Computed values

alpha-gallium oxide, Pd in an interstitial position (Pd_i) by DD-RSH-CAM (remark: the guest may have taken a host atom's site) → Pd–O nearest-neighbour bond length for charge +4 1.91 angstrom
orthorhombic ordered Mg0.5Zn0.5O (space group #26), Pd in an interstitial position (Pd_i), ordered phase of the alloy by DFT (r2SCAN) (remark: this charge state isn't settled) → Pd–O nearest-neighbour bond length for charge +2 2.14 angstrom